- Ti6NiAl in Pm-3, #200: PET-OMat-S (machine-learned potential) atomic volume 15.9 Å3/atom